Calculations on a Zn atom (neighbours O at 1.92, 1.97 and 2.07 Å; H at 1.61 Å; nearest metal Zn at 2.76 Å; 1.61 Å from the defect) at interstitial H (charge -1; as H on metal; nearest metals Zn at 1.6 Å, Zn at 1.7 Å, Zn at 2.7 Å, Zn at 2.9 Å and Zn at 3.0 Å) in amorphous oxide of Ga and Zn in the atomic ratio 1:5 with r2SCAN ΔSCF (remark: not checked against measurements; a learned potential made the glass; usually not the lowest form at this charge; includes a lasting rearrangement of the glass; without the cell's charged background, about 0.2 eV higher per unit of positive charge) yield a core-level Zn 2p binding-energy shift (relative to its element's mean in the defect-free film) of 0.37 eV.

Calculations on a Zn atom (with a share of the trapped electrons; neighbours O at 1.96, 2.03 and 2.24 Å; nearest metal Zn at 2.52 Å; 1.94 Å from the defect) at an O vacancy holding one H (charge -1; as H on metal; the missing O was bonded to 1 In and 3 Zn; nearest metals Zn at 1.7 Å, Zn at 1.9 Å, In at 2.1 Å, Zn at 2.6 Å and Zn at 2.9 Å) in amorphous In-Zn oxide (In:Zn = 1:5) with HSE06 ΔSCF on r2SCAN geometries (remark: not checked against measurements; a learned potential made the glass; it may ionize in a larger cell; metals trap two of the electrons, and in HSE06 such forms are almost never as stable as charge +1; without the cell's charged background, about 0.2 eV higher per unit of positive charge) yield a core-level Zn 2p binding-energy shift (relative to its element's mean in the defect-free film) of -0.54 eV.